Calculated properties

non-crystalline In-Zn oxide of metal composition In:Zn = 5:1, In atom (bonded to 5 O at 2.05 to 2.28 Å), quenched structure 5, no defects; r²SCAN (remark: such values missed their lab check, which had only other elements; a learned potential made the glass); quadrupole coupling C_Q of ¹¹⁵In: -312 MHz; field-gradient asymmetry η: 0.79